First-principles data

According to LDA, the (111) surface of FeCo3 (Pm-3m) (4.0 Å film) has a theoretical band gap of 0.00 eV.
According to SevenNet-l3i5+D3(BJ) (machine-learned potential), In6Se5S (Cm) has a volume of 29.2 Å³ per atom.